DFT results

crystal; space group; functional; K_0 [GPa]
Re₂GaAlSi₂; Pmma, orthorhombic; r2SCAN; 223